Simulation summary

One O atom replacing one Si atom at the (5,3)-type triple Shockley SF on (0001) in SiC (silicon carbide) (P6$_3$mc) (4H polytype, Zhdanov notation read towards the Si face, charge state 0) was studied in r²SCAN (VASP) (remark: not checked against measurements), where its E$_{seg}$ (site nearest the SF plane vs. bulk h site, negative = bound) equals 0.003 eV and its E$_{seg}$ (lowest-energy site near the SF vs. bulk h site, negative = bound) equals -0.009 eV. Substitutional Se on the S site at the (111) intrinsic stacking fault in ZnS (zinc sulfide) (F$\bar{4}$3m) (net charge 0 e) was studied in DFT-r2SCAN (remark: not checked against measurements), where its segregation energy at the site closest to the fault plane (negative = bound) equals -0.001 eV and its Δγ per 1% of sites (dilute random solution estimate) equals 0.1 mJ/m². the Al-terminated NiAl(100) surface with one Al atom at 2.9 Å depth replaced by Ta was studied in rev-vdW-DF2 (remark: this method missed its lab check on pure metals), where its energy of segregation from the corresponding site 5.7 Å deep to this site (negative if favorable) equals -0.20 eV. Within RPBE on rescaled rev-vdW-DF2 geometries, Co/Si-terminated CoSi(100) with one Si atom 0.6 Å below the surface replaced by Sc (remark: the same calculation in rev-vdW-DF2 missed its lab check on pure metals) is found to have an energy of segregation from the corresponding site 4.4 Å deep to this site (negative if favorable) of -0.88 eV. Within PBEsol on r²SCAN geometries, Be substituting for Pt at the unstable stacking fault for 1/6[11$\bar{2}$] slip on (111) in Pt (platinum) (Fm$\bar{3}$m) (remark: not checked against measurements) is found to have a segregation energy at the site closest to the fault plane (negative = bound) of 0.099 eV and an E$_{seg}$ at the most stable site near the fault, negative for binding of -0.030 eV. Sn solute atom at an Au lattice site, coherent TB on (111), in Au (gold) (Fm$\bar{3}$m) was studied in r²SCAN (VASP) (remark: not checked against measurements), where its segregation energy at the site closest to the fault plane (negative = bound) equals -0.047 eV. Within RPBE on r²SCAN geometries, Te on Os's site at the I2 stacking fault on (0001) in Os (P63/mmc) (remark: not checked against measurements; the reference site may not be converged) is found to have a segregation energy at the site closest to the fault plane (negative = bound) of -1.017 eV. Within DFT-r2SCAN, Fe substituting for Nb at the unstable stacking fault for 1/2[1$\bar{1}$1] slip on (110) in Nb (niobium) (Im$\bar{3}$m) (remark: not checked against measurements) is found to have a segregation energy at the site closest to the fault plane (negative = bound) of 0.003 eV and a Δγ per 1% of sites (dilute random solution estimate) of 1.7 mJ/m².